Compound & Symmetry & Case & Functional & Remark & Result & lab value \\
\hline
H-covered Ge(111) & - & neutral Se atom on Ge's site, 1.25 nm² cell & r2SCAN+rVV10 & includes a rearrangement of the surface & average selenium–host bond length (selenium in the second atomic layer) 2.48 Å; average Se–host bond length for Se in the third atomic layer 2.64 Å & - \\
amorphous In-Ga-Zn-O (In:Ga:Zn = 3:1:2) & - & O atom (bonded to 3 In and 1 Ga; 3.10 Å from the defect) at an O vacancy with one H 2.8 Å away (charge -1; as H on metal; the missing O was bonded to 1 In, 1 Ga and 2 Zn; the metals nearest to the vacant site are Ga at 1.5 Å, In at 1.8 Å, Zn at 2.7 Å, Zn at 2.9 Å and Zn at 3.0 Å) & r2SCAN & not checked against measurements; a learned potential made the glass; it may ionize in a larger cell; metals trap two of the electrons, and in HSE06 such forms are almost never as stable as charge +1; without the cell's charged background, about 0.2 eV higher per unit of positive charge; with the core hole its sign may differ & initial-state chemical shift of the O 1s binding energy from its mean in the defect-free film 0.47 eV; initial-state O 1s core-level binding energy shift relative to the same atom in the defect-free structure 0.09 eV & - \\
clean Si(001)-(2×1) whose top two atomic layers are Ge & - & neutral N atom on Si's site, 2.36 nm² supercell & r2SCAN+rVV10 & this method missed its lab check; includes a rearrangement of the surface; the dopant has lost some of that site's bonds & segregation energy from the ninth to the third atomic layer (between the dimer rows), negative if favourable 0.07 eV & - \\
TaIr & Pmma & - & PBEsol + Boltzmann transport & the same calculation in r2SCAN missed its lab check; the phonons aren't converged; the lattice has imaginary phonons at 295 K in one or more functionals & electron-phonon resistivity at 373 K along [100] 57.8 μΩ cm; ρ$_{ph}$ along the b axis at 373 K 31.9 μΩ cm; phonon-limited electrical resistivity along c at 373 K 32.7 μΩ cm; direction-averaged phonon-limited resistivity at 373 K 37.9 μΩ cm & - \\
oxygen vacancy near the a-La$_{2}$O$_{3}$/a-HfO$_{2}$ interface & - & interface 1, depth 0.5 Å into a-HfO$_{2}$, CN(Hf) = 2, CN(La) = 2, Fermi energy at the a-La$_{2}$O$_{3}$ VBM, molecular O$_{2}$ as reference & HSE06 & one site in one model; not checked against measurements & ΔE$_{f}$, charge state +1 2.62 eV; ΔE$_{f}$, charge state 0 6.25 eV; ΔE$_{f}$, charge state -1 10.54 eV; ΔE$_{f}$, charge state -2 14.94 eV & - \\
Si$_{2}$N$_{2}$O (disilicon dinitride oxide) & Cmc2$_{1}$ & O-on-N antisite defect, overall spin moment 0 μB when the defect charge is +1, 1 μB when it is 0 & DD-r2SCAN & one charge is never the lowest (negative U); one vibration describes it poorly; from an extrapolated curve; such barriers missed their lab check, and real ones can be far lower & classical barrier for electron capture at charge state +1 (configuration-coordinate diagram) 0.12 eV; Marcus barrier for electron capture in charge state +1 0.03 eV; non-radiative hole-capture barrier by Marcus theory, starting from charge state 0 0.40 eV & - \\
reaction Ni(acac)2(g) + 3/2 HCHO(g) → Ni(s) + 3 C2H2(g) + 11/2 CO(g) + 11/2 H2(g) & - & acac: acetylacetonate & RPBE//rev-vdW-DF2 & this method missed its lab check, putting depositions too far uphill & electronic energy change of the reaction, ΔE 12.15 eV; reaction free energy at 200 °C with each gas at 1 bar 2.53 eV; reaction free energy at 300 °C with each gas at 1 bar 0.87 eV; reaction free energy at 400 °C with each gas at 1 bar -0.79 eV & - \\
a-Ga$_{2}$O$_{3}$ & - & O atom (bonded to 3 Ga at 1.82 to 1.93 Å), pristine structure from quench run 6 & HSE06 on r2SCAN geometries & such values missed their lab check; a learned potential made the glass & oxygen-17 quadrupolar coupling C_Q 6.31 MHz & - \\
α-quartz SiO2(10-10) with 7.6 vicinal silanols per nm² & - & W atom (in F5W; bonded to 5 F, and to O of the surface) of the adsorbed product of the step O-H* + WF6 → O-WF5* + HF, coverage 0.76 per nm² & PBEsol ΔSCF on r2SCAN+rVV10 geometries & not checked against measurements; the product may have lower forms; less sure, as electrons probably drifted into a level that the hole pulls down; less sure for a transition metal in a compound & W 4f7/2 XPS peak shift in binding energy, referenced to W with 6 bonded F neighbours in WF$_{6}$ vapour -1.86 eV & - \\
gas-phase dissociation Fe(CO)3(py)⁺ → Fe(CO)3 + pyridine⁺ & - & py: pyridine & ωB97M-V//ωB97X-D3(BJ) & not checked against measurements; a ground state's spin is unsure & dissociation energy D_0 4.61 eV & - \\
amorphous Ga-Zn oxide (Ga:Zn = 2:1) & - & O atom (bonded to 2 Ga and 1 Zn; 3.26 Å from the defect) at interstitial H (charge +1; as a hydroxyl; nearest metals Zn at 2.4 Å, Ga at 2.4 Å, Ga at 2.5 Å, Zn at 2.6 Å and Ga at 2.7 Å) & r2SCAN & such values missed their lab check; a learned potential made the glass & oxygen-17 quadrupolar coupling C_Q 5.91 MHz; quadrupole asymmetry parameter η 0.33 & - \\
RuAl (ruthenium monoaluminide) & Pm-3m & Os diffusion via vacancies, substitutional on the Ru site, paired with a Ru vacancy, chemical potentials limited by the elemental phases or spontaneous vacancy formation, competing compounds neglected & r2SCAN & this method missed its lab check; diffusion in real samples may be far faster & E$_{a}$ for diffusion, equilibrium c$_{v}$, Ru-rich 4.26 eV; E$_{a}$ for diffusion, equilibrium c$_{v}$, Al-rich 2.83 eV & - \\
amorphous In-Ga-O with In:Ga = 1:5 & - & Ga atom (bonded to 5 O; 2.95 Å from the defect) at interstitial H (charge -1; as a hydroxyl; nearest metals Ga at 2.5 Å, In at 2.7 Å, Ga at 2.7 Å, Ga at 2.9 Å and Ga at 2.9 Å) & LAK on r2SCAN geometries & such values missed their lab check; a learned potential made the glass; metals trap two of the electrons, and in HSE06 such forms are almost never as stable as charge +1 & ⁷¹Ga quadrupole coupling constant (C_Q) -9.7 MHz & - \\
Ca/Nb co-substituted HfO$_{2}$ (monoclinic, P21/c) with cation fractions of 6.25% and 12.5%, respectively & - & σ = 0, single SQS configuration, Hf$_{26}$Nb$_{4}$Ca$_{2}$O$_{64}$ & PBEsol & not checked against measurements & average high-frequency dielectric constant ε$_{∞}$ 5.13 & - \\
fluorinated anatase TiO2(001), with 4.7 terminal F per nm² & - & recoil ejection of TiF from the surface, kick along the outward normal to the group TiF as a whole, which has 4 Ti-O bonds to the surface and whose Ti lies 1.45 Å below the highest atom, 1.28 nm² cell at 0 K, one trajectory after a recoil of 15.42 eV, the departing fragment being the kicked atoms with any ligands that hung on them, less any that have broken away & r2SCAN molecular dynamics & - & inward force on the departing fragment at 94.18 fs -0.51 eV/Å; inward force on the departing fragment at 111.55 fs 1.17 eV/Å; inward force on the departing fragment at 131.7 fs -0.26 eV/Å & - \\
elementary step NbF$_{5}$* → NbF$_{4}$* + F* on the Si termination of NbSi$_{2}$(10-12) at 7.8 nm⁻² Cl precoverage & - & supercell area of 1.53 nm² & harmonic transition-state theory on RPBE//rev-vdW-DF2 & the layer has a lower arrangement that the search missed; the surface itself rearranges; counts from the reactant's rearranged layer; any barrier to entering the layer is left out; may be too fast, as any rise to the separated fragments isn't counted & common logarithm of the reaction probability per surface collision from the gas phase at 300 °C, layer blocking not included -16.5 & - \\
3C-gallium monophosphide & - & Co replacing Ga, overall spin moment 2 μB when the defect charge is 0, 3 μB when it is -1 & HSE06 & depends on the cell's size; such barriers missed their lab check, and real ones can be far lower & non-radiative hole-capture barrier by Marcus theory, starting from charge state -1 0.05 eV & - \\
hydroxylated bixbyite Y$_{2}$O$_{3}$(111) with 3.1 bridging OH nm⁻² & - & reaction OH* + N2H4 → NHNH2* + H2O (surface group's replacement), cell area 1.94 nm² & r2SCAN+rVV10 & - & Y-N distance in the product between the atoms that were meant to bond 3.04 Å & - \\
amorphous InGaZnO4 with 6.9 OH per nm² & - & band of the twist of CH2 bonded to C and N (mixed with the rock of CH3 bonded to C; the lower in wavenumber of 2 such; one mode per cell) at the reacting site before the step O-H* + O-SiH2(NEt2)* → (O)2SiH2* + HNEt2 (earlier: SiH2(NEt2)2 binds at O-H and loses NEt2 as HNEt2), 1.2 nm² cell & PBEsol & such values missed their lab check in r2SCAN+rVV10; one small patch, and a learned potential made the glass & wave number (harmonic) 1260 cm⁻¹ & - \\
diamond cubic Si & Fd-3m & interstitial C, net spin 0 μB at charge 0 and 1 μB at charge -1 & HISS & this method missed its lab check & charge-state transition level (0/-1) referenced to the VBM 1.26 eV; charge-state transition level (0/-1) under the CBM 0.16 eV & Si (Fd-3m): defect level above the valence band 1 eV (for C, acceptor (0/-), interstitial), defect level below the conduction band 0.1 eV (for C, acceptor, interstitial carbon (split-interstitial)) \\
baddeleyite (zirconium(IV) oxide) & - & Ge–Hf defect pair (Ge$_\text{Zr}$–Hf$_\text{Zr}$), net charge 0 e & r2SCAN & such values missed their lab check & initial-state O 1s core-level binding-energy shift relative to the perfect crystal, averaged over 2 atoms 3.0 Å from the defect center 0.12 eV; initial-state O 1s BE shift vs. pristine bulk (one atom at 3.3 Å from the defect center, lower-valued of 2 distinct environments there) 0.03 eV; initial-state chemical shift of the oxygen 1s binding energy, referenced to the perfect lattice, for the atom with the higher value of 2 distinct kinds lying 3.3 Å from the centre of the defect 0.21 eV; initial-state O 1s BE shift vs. pristine bulk (one atom, 3.7 Å from defect center) 0.00 eV; initial-state O 1s BE shift vs. pristine bulk (one atom, 4.3 Å from defect center) -0.65 eV & - \\
the reaction SiH3Cl* → SiH3* + Cl* on Ni-terminated δ-Ni2Si(100) (axes b < a < c) precovered with 13.4 Si per nm² & - & 1.05 nm² cell & optB88-vdW//rev-vdW-DF2 & the same calculation in rev-vdW-DF2 missed its lab check on clean surfaces' barriers & energy barrier for the surface reaction from the adsorbed initial state 0.62 eV; transition-state energy relative to the gas-phase reactant 0.17 eV & - \\
a-In$_{2}$O$_{3}$ & - & O atom (bonded to 4 In; 3.35 Å from the defect) at an O vacancy with one H 3.8 Å away (charge -1; as H on metal; the missing O was bonded to 3 In; the metals nearest to the vacant site are In at 1.8 Å, In at 1.9 Å, In at 2.2 Å, In at 3.5 Å and In at 3.5 Å) & HSE06 on r2SCAN geometries & such values missed their lab check; a learned potential made the glass; it may ionize in a larger cell; metals trap two of the electrons, and in HSE06 such forms are almost never as stable as charge +1 & oxygen-17 quadrupolar coupling C_Q 2.08 MHz & - \\
B-site-doped BP (F-43m) with 6.7×10²⁰ Mg atoms per cm³ (1.56% of that sublattice) & - & neutral dopants on a regular lattice, r2SCAN cell of the dopant-free crystal, SOC off & r2SCAN & not checked against measurements; its carriers are neither clearly free nor bound & ΔE$_{C}$ on doping (host-core aligned) 0.041 eV; unfolded weight at the conduction band edge E$_{c}$ 96 %; percentage contribution of magnesium to the conduction band minimum (CBM) 0.4 % & - \\
amorphous In-Ga-Zn-O (In:Ga:Zn = 1:3:6) & - & O atom (neighbours Zn at 1.97 Å (which has 4 O), Zn at 2.04 Å (4 O), In at 2.09 Å (5 O), In at 2.33 Å (6 O); 2.45 Å from the defect) at an O vacancy (charge 0; the missing O was bonded to 1 Ga and 3 Zn; nearest metals Ga at 1.4 Å, Zn at 1.7 Å, Zn at 1.8 Å, Zn at 2.5 Å and Zn at 3.5 Å) & r2SCAN with a full core hole & such values missed their lab check; a learned potential made the glass & E$_{onset}$(with defect) − E$_{onset}$(without defect) for the same atom's O K-edge absorption 0.03 eV; change in oxygen K-edge X-ray absorption centroid energy from that of the same atom without the defect 0.15 eV & - \\
wurtzite AlN & P63mc & Pt on Al's site, charge +2, spin 1/2, about Cs symmetry, nucleus: Al with 4 N at 1.87 to 1.96 Å, 3.25 Å from the atom with the most spin, mean of 2 alike & HSE06 & the isotropic part lacks core polarization & principal ²⁷Al hyperfine coupling of smallest magnitude 3.93 MHz; principal ²⁷Al hyperfine coupling of second-largest magnitude 4.45 MHz; largest-magnitude principal value of the ²⁷Al hyperfine tensor 6.44 MHz & - \\
adsorption of MoCl$_{5}$ on Ta-terminated θ-TaN(0001) (bare) & - & coverage 1.12 per nm², reacted: split into MoCl2 (on Ta) and 3 × Cl (on Ta), 3 Mo-Cl bonds opened & r2SCAN+rVV10 in VASP & this method missed its lab check; may be in another magnetic state; the surface is metastable, as it has a lower form & energy of reactive adsorption from the gas phase, negative for exothermic adsorption -10.71 eV & - \\
the reaction Al(CH3)2Cl* → Al(CH3)Cl* + CH3* on Al-terminated γ-TiAl(110) precovered with 17.5 F per nm² & - & 1.37 nm² cell & RPBE//rev-vdW-DF2 & the surface itself rearranges; the layer has a lower arrangement that the search missed; the barrier may be too high, as the path starts above the reactants' lowest state; the search may have missed a lower arrangement of the layer; may include a further rebuilding of the surface; DFT didn't follow the whole path & energy barrier for the surface reaction from the adsorbed initial state 1.22 eV & - \\
amorphous In-Ga-O with In:Ga = 3:1 & - & In atom (bonded to 5 O and 1 H; to 6 O without the defect; 2.36 Å from the defect) at an O vacancy holding one H (charge +1; as H on metal; the missing O was bonded to 3 In and 1 Ga; nearest metals In at 2.0 Å, In at 2.4 Å, Ga at 2.5 Å, In at 2.6 Å and In at 2.8 Å) & r2SCAN & not checked against measurements; a learned potential made the glass; includes a lasting rearrangement of the glass; without the cell's charged background, about 0.2 eV higher per unit of positive charge; with the core hole its sign may differ & initial-state chemical shift of the In 1s binding energy from its mean in the defect-free film 0.23 eV; initial-state In 1s core-level binding energy shift relative to the same atom in the defect-free structure 0.24 eV & - \\
rhombohedral lanthanum aluminium oxide & - & Hf–Sr defect pair (Hf$_\text{Al}$–Sr$_\text{La}$), global-minimum configuration found for each charge state & DD-r2SCAN & rough, as the host's stress is far from linear; the supercell may bias an open shell's anisotropy; not checked against measurements & minimum eigenvalue of the elastic dipole tensor P(q = +1), electron chemical potential at the VBM (positive for a defect that expands the host) 17.9 eV; elastic dipole tensor, middle principal component, q = +1, E$_{F}$ at VBM, positive if the defect expands the lattice 22.1 eV; largest elastic dipole eigenvalue at charge +1, Fermi energy at the valence-band maximum (positive if the lattice expands) 25.5 eV & - \\
amorphous In-Ga-Zn-O (In:Ga:Zn = 2:3:1) & - & Ga atom (bonded to 5 O; 2.43 Å from the defect) at interstitial H (charge -1; as a hydroxyl; nearest metals Ga at 2.3 Å, Ga at 2.4 Å, In at 2.7 Å, In at 2.8 Å and In at 3.0 Å) & LAK on r2SCAN geometries & such values missed their lab check; a learned potential made the glass; metals trap two of the electrons, and in HSE06 such forms are almost never as stable as charge +1; includes a lasting rearrangement of the glass & ⁷¹Ga quadrupole coupling constant (C_Q) -17.5 MHz & - \\
zinc interstitial near the heterointerface of an amorphous Al$_{2}$O$_{3}$ film on amorphous InGaZn$_{4}$O$_{7}$ & - & 0.7 Å into the amorphous Al2O3 from interface 1, bonded to 4 O at charge +2 & TASK & one site in one model; shallow levels aren't counted; includes a wider rearrangement of the stack & stable defect charge from VBM to CBM of amorphous InGaZn$_{4}$O$_{7}$ 2 e & - \\